Formula	Case	Method	Remark	Result
fcc Cu/fcc Rh (001) interface	listed from the bottom up, coherent, strained by up to 3.1%, close-packed rows parallel	LAK + Landauer transport	the same calculation in r2SCAN missed its lab check; an idealized interface	resistance-area product 0.491 fΩ m²; mean electron reflection probability for incidence from the lower Cu 20.0 %; ⟨R⟩ for electrons impinging from the top Rh lead 65.0 %; Landauer conductance per unit cross-sectional area 0.8655 ×10¹⁵ S/m²
asymmetric 48.2° grain boundary (5 -7 1)/(-1 -1 1) (Σ15) in fluorite AuAl2	-	r2SCAN + Landauer transport	this method missed its lab check on pure metals' clean boundaries	resistance-area product 1.46 fΩ m²; mean electron reflection probability for incidence from the (5 -7 1) grain 51.1 %; mean electron reflection probability for incidence from the (-1 -1 1) grain 53.1 %; Landauer conductance per unit cross-sectional area 0.3559 ×10¹⁵ S/m²
the Σ3 (441)/(225)[1-10] asymmetric tilt grain boundary in fcc Ir	-	r2SCAN + Landauer transport	this method missed its lab check; may not be converged	resistance-area product 0.279 fΩ m²; mean electron reflection probability for incidence from the (441) grain 35.6 %; mean electron reflection probability for incidence from the (225) grain 36.4 %; Landauer conductance per unit cross-sectional area 1.289 ×10¹⁵ S/m²
asymmetric 38.8° grain boundary (-8 -11 10)/(16 -5 -2) (Σ95) in bcc Mo	-	r2SCAN + Landauer transport	this method missed its lab check	resistance-area product 0.914 fΩ m²; mean electron reflection probability for incidence from the (-8 -11 10) grain 52.2 %; mean electron reflection probability for incidence from the (16 -5 -2) grain 53.1 %; Landauer conductance per unit cross-sectional area 0.5762 ×10¹⁵ S/m²